First-principles data

Formula, Space group, Method, Result
Cd1 Cu2 Se4 Si1, I4̄2m, DFT (PBEsol), elastic tensor component C13 58.63 GPa; elastic tensor component C33 85.83 GPa; elastic tensor component C44 35.01 GPa; Voigt-Reuss-Hill Poisson ratio ν_VRH 0.337; longitudinal sound velocity v_l (polycrystalline) 4.341 km/s; aggregate shear-wave velocity V_S 2.153 km/s
Se1 Sn3 Te7 Zr1, Pm, rev-vdW-DF2, calculated band-gap energy 0.00 eV